First-principles data

| Compound | Symmetry | System | Theory | Remark | Result | experimental value |
|---|---|---|---|---|---|---|
| orthorhombic FeRu<sub>4</sub>CoAl<sub>6</sub> | Amm2 | - | r2SCAN+rVV10 | not the ground state | density of states within about 0.4 eV of the Fermi level 0.449 states/eV per atom; spin polarisation near the Fermi level -24.40 %; largest spin moment on one atom 2.507 μB | - |
| tetragonal Ni<sub>3</sub>Fe | P4/mmm | - | DFT (PBEsol) | - | density of states within about 0.2 eV of the Fermi level 1.203 states/eV per atom; mean Fermi velocity 2.723 10⁵ m/s; spin polarisation near the Fermi level -65.79 %; largest spin moment on one atom 2.593 μB | Ni3Fe (Cu3Au type, Pm-3m): ordered moment 2.99 μB (for Fe, ordered state) |
| rhombohedral Mg<sub>8</sub>N<sub>4</sub>H<sub>3</sub>F | R-3m | - | r2SCAN meta-GGA | - | median energy of the optical transitions 6.647 eV | - |
| BaH2SiP4O14 | P-1 | Ge substituting for P (site 2 of 2), 1 in 8 | DD-r2SCANH | doubtful | calculated widest gap near the Fermi level 5.443 eV | - |
| tetragonal Cu<sub>5</sub>Zn<sub>2</sub>Al(100) surface | I4/mmm | slab thickness = 7.4 Å | r2SCAN meta-GGA | - | mean distance to the nearest neighbour 2.499 Å; distance between the film's outermost nuclei 5.737 Å; shortest distance between two atoms 2.478 Å | - |
| trigonal ordered Mg<sub>0.25</sub>Cd<sub>0.125</sub>Zn<sub>0.625</sub>O | P3m1 | neutral Zn vacancy defect (site 1 of 5), 64-atom supercell, referenced to the pure elements | HSE06 hybrid DFT | doubtful: it includes the strain energy of another functional's geometry | formation energy 6.70 eV | - |
| Sr<sub>5</sub>MgIn<sub>4</sub> | - | thin film exposing the (110) face, roughly 9 Å in thickness, outermost In sites occupied by Hg | HSE06 hybrid DFT | - | calculated band gap 0.00 eV | - |
| α-aluminium trifluoride | R-3c | Cl substitutional on F, 1/24 substitution | vdW-DF3-opt1 | - | substitution energy 3.79 eV | - |
| tetragonal AgCuHgSiS<sub>4</sub> | I-4 | Sb substitutional on S, 1/16 substitution | vdW-DF-cx | doubtful | net spin moment of the cell 0.331 μB; largest spin moment on one atom 0.109 μB | - |
| orthorhombic MgRuIn<sub>2</sub> | Cmcm | - | DFT (PBEsol) | without LO-TO splitting | highest zone-center phonon 237 cm-1 | - |
| FeCo3Pt | P21/m | - | PET-OMat-S (machine-learned potential) | - | formation energy -0.05 eV/atom | - |
| tetragonal Mn<sub>2</sub>Zr<sub>2</sub>CGe<sub>2</sub>(100) surface | I4/mmm | slab thickness = 7.6 Å | DFT (PBEsol) | - | density of states within about 0.2 eV of the Fermi level 0.739 states/eV per atom; spin polarisation near the Fermi level -4.63 %; largest spin moment on one atom 2.044 μB | - |
| Sn5SiGe6 | P1 | Pb substituting for Sn (next to 3 Ge and 1 Sn), 1 in 10 | DFT (PBEsol) | - | density of states within about 0.4 eV of the Fermi level 0.126 states/eV per atom | - |
| PtCu<sub>4</sub> | - | thin film exposing the (001) face, ≈7-Å-thick layer | HSE06 hybrid DFT | - | work function 4.64 eV | - |
| trigonal In<sub>2</sub>Al<sub>2</sub>N<sub>3</sub>P(11-20) surface | P3m1 | slab thickness = 5.1 Å | r2SCAN meta-GGA | - | calculated band gap 1.03 eV | - |
| tetragonal MgTi<sub>2</sub>Sn | P4/mmm | neutral Mg vacancy defect, 32-atom supercell, referenced to the pure elements | DFT (PBEsol) | - | formation energy 1.50 eV | - |